According to LDA, ZrSnPtSe₆ (No. 146) (remark: doubtful: the gap is so narrow that the bands may be inverted) has a directionally averaged hole effective mass (harmonic mean) of 0.375 m_0.
According to r2SCAN, tetragonal perovskite lead titanate (under an applied pressure of 16 GPa) has a directionally averaged hole effective mass (harmonic mean) of 0.427 m_0.
At the PBEsol level, HZO (No. 115) (uniaxially strained by +3% along [001], zero transverse strain) shows a directionally averaged hole effective mass (harmonic mean) of 1.249 m_0, a total energy per atom referenced to zero strain of 8.409 meV/atom and a uniaxial stress (tension positive) of 7.963 GPa.
At the GLLB-SC level, InGa5N6 (R3) (+1.6% biaxial strain in the (11-20) plane) shows a directionally averaged hole effective mass (harmonic mean) of 0.392 m_0.
At the mBJ level, magnesium hafnate (No. 140) (remark: doubtful) shows a directionally averaged hole effective mass (harmonic mean) of 1.188 m_0.
At the LDA level, SnSi3O8 (P3) (remark: doubtful) shows a directionally averaged hole effective mass (harmonic mean) of 2.342 m_0.
At the GFN1-xTB (tight binding) level, Mo₂S₃Se (No. 156) (-1% [0001] uniaxial strain) (remark: doubtful: it relaxed to a cell whose proportions differ from the given one's by over 8%) shows a directionally averaged hole effective mass (harmonic mean) of 1.142 m_0, a total energy per atom referenced to zero strain of 0.480 meV/atom and a uniaxial stress (tension positive) of -0.841 GPa.
According to r2SCAN, CdZnO₂ (No. 166) (fixed MgZnO₂ cell) has a directionally averaged hole effective mass (harmonic mean) of 0.689 m_0.
According to LDA, GaAl₂PAs₂ (No. 44) has a directionally averaged hole effective mass (harmonic mean) of 0.227 m_0.
According to LDA, AlGa₃O₆ (No. 146) (fixed Sc₃AlO₆ cell) has a directionally averaged hole effective mass (harmonic mean) of 1.601 m_0.
At the LDA level, ScGe2SbTe5 (P3m1) shows a directionally averaged hole effective mass (harmonic mean) of 0.107 m_0.
At the optB88-vdW level, LiAgCl₂ (No. 160) (remark: doubtful) shows a directionally averaged hole effective mass (harmonic mean) of 2.534 m_0.
At the r2SCAN level, lutetium scandate (No. 140) (remark: doubtful) shows a directionally averaged hole effective mass (harmonic mean) of 1.027 m_0.
According to PBEsol, Sb2Sn2O7 (Fd-3m) has a directionally averaged hole effective mass (harmonic mean) of 2.502 m_0.
At the rev-vdW-DF2 level, MoCrS₂Se₂ (No. 156) (-2.4% equibiaxial strain in (0001)) shows a directionally averaged hole effective mass (harmonic mean) of 2.459 m_0, a total energy per atom referenced to zero strain of 16.03 meV/atom and a ⟨σ_∥⟩ (tension positive) of -5.915 GPa.
At the PBEsol level, KAg2Cl3 (Immm) (remark: doubtful) shows a directionally averaged hole effective mass (harmonic mean) of 0.865 m_0.
At the PBE level, HfZr2O6 (P-3m1) (at 8 GPa) shows a directionally averaged hole effective mass (harmonic mean) of 0.716 m_0.
At the PBE+D3(BJ) level, Sn5ZnO6 (Pmm2) (+2% uniaxial strain along [010]) (remark: doubtful: the gap is so narrow that the bands may be inverted) shows a directionally averaged hole effective mass (harmonic mean) of 0.888 m_0.
According to r2SCAN, Ti₂GeSiO₈ (No. 12) has a directionally averaged hole effective mass (harmonic mean) of 1.735 m_0.
According to LDA, ScGaAlN₃ (No. 107) (-1% equibiaxial strain in (001)) has a directionally averaged hole effective mass (harmonic mean) of 0.291 m_0, a total energy per atom referenced to zero strain of 2.390 meV/atom and a ⟨σ_∥⟩ (tension positive) of -4.080 GPa.
At the GLLB-SC level, PbTiO4 (Cmmm) (+2.4% biaxial strain in the (001) plane) shows a directionally averaged hole effective mass (harmonic mean) of 1.861 m_0.
At the LAK level, Rb2PbO3 (Cmcm) (remark: doubtful) shows a directionally averaged hole effective mass (harmonic mean) of 2.551 m_0.
According to PBE+D4, CdZn₇Te₈ (No. 160) (-1% equibiaxial strain in (0001)) has a directionally averaged hole effective mass (harmonic mean) of 0.296 m_0.
At the LDA level, SnSi₄C₅ (No. 160) (-1.5% [112̄0] uniaxial strain) shows a directionally averaged hole effective mass (harmonic mean) of 0.609 m_0, a total energy per atom referenced to zero strain of 3.393 meV/atom and a uniaxial stress (tension positive) of -6.614 GPa.